Simulation summary

Formula & Case & Method & Remark & Log10 of the uptake rate on Ru(0001) over that on SiO2 (150 °C) & Log10 of the uptake rate on Ru(0001) over that on SiO2 (250 °C) & Log10 of the uptake rate on Ru(0001) over that on SiO2 (350 °C) \\
\hline
clean Ru(0001) compared with amorphous SiO2 with an OH density of 4.1 nm⁻² & initial uptake of bis(2,4-dimethylpentadienyl)ruthenium with no inhibitor, gas-phase precursor at a pressure of 10 Pa & transition-state theory on rev-vdW-DF2//r²SCAN+rVV10 (no better than guessing on published processes) & this method missed its lab check on sticking probabilities; first steps on ideal surfaces, not a film's selectivity; one patch of a glass that a learned potential made; the slab has a lower form; this approach missed its lab check on selectivity; uptake on Ru(0001) may be too high; uptake on SiO2 is rough & 9.5 & 8.4 & 7.9 \\